Calculated properties

compound & symmetry & case & method & remark & result \\
\hline
lithium rhodium oxide LiRhO2 & P-3m1, No. 164 & face: (0 0 1) & r²SCAN+rVV10, with faces that PET-OMat relaxed and DFT didn't & - & E_f of a 5 nm particle (ML-relaxed slabs, no DFT relaxation) -1.313 eV atom⁻¹ \\
MoO2Cl2 & Fmm2, No. 42 & - & DFT-r2SCAN & - & total magnetic moment per atom 0.00 Bohr magnetons per atom \\
LuTeI & Pmmn & - & r²SCAN+rVV10 & - & mean atomic volume 36.2 A^3/atom \\
calcium aluminum silicide CaAl2Si2 & P-3m1, No. 164 & - & DFT-PBE & - & total magnetic moment per atom 0.00 Bohr magnetons per atom \\
lithium tantalum nitride LiTaN2 & I41/amd, No. 141 & - & DFT-r2SCAN & - & shear modulus 134 GPa; E-modulus 331 GPa \\
Si: the Si(001) surface with 1 C, 2 Si and 2 H added, structure 622205 & - & - & PBEsol & - & E − E_initial -0.39 eV \\
Pr-Mg-Ni compound Pr4MgNi & F-43m, No. 216 & - & DFT-r2SCAN & - & mean atomic volume 29.4 A^3/atom \\
strontium mercury fluoride SrHg2F6 & P-3m1, No. 164 & element: F, temperature: 800, vacancies: 0 & PET-MAD corrected by r²SCAN, by classical dynamics & - & log₁₀ F tracer diffusivity (or upper bound) in the defect-free crystal at 800 K from MD with a DFT-corrected potential -5.12 cm²/s; logarithm of the fluorine ion conductivity (or its upper limit) in the pristine crystal at 800 K 0.21 log₁₀ of S/cm; activation energy of fluorine self-diffusion in the defect-free crystal from molecular dynamics with a DFT-corrected interatomic potential 0.38 eV \\
InTcO4(TeO3) & P-3, No. 147 & - & HSE06+D3 & - & total magnetic moment per atom 0.00 Bohr magnetons per atom \\
thorium nickel iodide Th2Ni2I & P-6m2, No. 187 & - & r²SCAN+rVV10 & - & calculated density 9.36 g/cm3; energy relative to the most stable decomposition products 27 meV per atom; atomisation energy per atom 5.45 eV atom⁻¹; total density of states (TDOS) at EF 0.62 per eV per atom \\
lithium beryllium nitride LiBeN & P4/nmm, No. 129 & - & DFT-r2SCAN & - & shear modulus 89 GPa; E-modulus 219 GPa \\
Ga-doped Si with a doping level of 10^20.4 cm⁻³ and a growth temperature of 1200 °C & - & - & r²SCAN & - & log10 of the hole concentration in cm⁻³ 20.40; supersaturation of the dopant -0.0676 eV \\
CuCoO2 delafossite & - & start: r²SCAN & G0W0@r²SCAN & - & lowest direct r2SCAN+G0W0 bandgap 1.91 eV; difference between the direct and fundamental band gaps (G0W0 from r2SCAN) 0.65 eV \\
BiHgO2Cl & P21/m, No. 11 & - & r²SCAN+rVV10 & - & mean atomic volume 19.2 A^3/atom \\
Be(OH)2(100) surface & P-4m2, No. 115 & - & r²SCAN+rVV10 & perhaps lowered by a distortion & surface formation energy 0.39 J m⁻² \\
gallium chloride GaCl & C2/m, No. 12 & (001)-oriented surface & r²SCAN+rVV10 & - & electron affinity at the semilocal level 4.10 eV; ionisation potential from a semi-local functional 4.83 eV \\
AcP & Fm-3m & - & r²SCAN+rVV10 & - & total magnetic moment per atom 0.00 Bohr magnetons per atom \\
D0a NbPt3 & - & - & DFT-r2SCAN & - & formation energy -0.72 eV atom⁻¹ \\
GaP containing 4×10¹⁶ magnesium atoms/cm³ at a strain of −0.4% & - & - & effective-mass theory with HSE06 parameters and dopant level & - & binding energy Eb 46.7 meV; r.m.s. radius 2.46 nm \\
Lu-Rh compound Lu5Rh3 & P63/mcm, No. 193 & - & DFT-PBE & - & mean atomic volume 22.0 A^3/atom \\
Ca3GeO5 & Pmn21, No. 31 & - & DFT-r2SCAN & - & formation energy -2.86 eV atom⁻¹ \\
titanium rhenium osmium carbide TiRe2Os3C2 & P-6m2, No. 187 & - & DFT-PBEsol & - & calculated density 17.53 g/cm3; total density of states (TDOS) at EF 0.57 per eV per atom \\
Sc2Ir5GeB2 & P4/mbm, No. 127 & - & DFT-r2SCAN & - & formation energy -0.84 eV atom⁻¹ \\
calcium samarium silicide CaSmSi2 & Pmmn, No. 59 & - & DFT-r2SCAN & - & calculated density 4.38 g/cm3; total density of states (TDOS) at EF 0.427 per eV per atom \\